{"compound": "Ti2NbO6", "space_group": "P42/mnm", "method": "r²SCAN+rVV10", "mean atomic volume [A^3/atom]": 11}
{"compound": "Sr4Ni3O9", "space_group": "P321", "method": "r²SCAN+U", "mean atomic volume [A^3/atom]": 13}
{"compound": "SrCu2O2", "space_group": "I41/amd", "method": "r²SCAN+U", "mean atomic volume [A^3/atom]": 15}
{"compound": "ZrNi3Ga2", "space_group": "P6/mmm", "method": "r2SCAN", "mean atomic volume [A^3/atom]": 14}
{"compound": "AgTe2", "space_group": "Pa-3", "method": "r2SCAN", "mean atomic volume [A^3/atom]": 29}
{"compound": "Lu3Se2S2", "space_group": "C2/m", "method": "r²SCAN+rVV10", "mean atomic volume [A^3/atom]": 24}
{"compound": "BaZn2O3", "space_group": "Immm", "method": "HSE06", "mean atomic volume [A^3/atom]": 13}
{"compound": "Cu3Sc3Te8", "space_group": "R-3m", "method": "r2SCAN", "mean atomic volume [A^3/atom]": 28}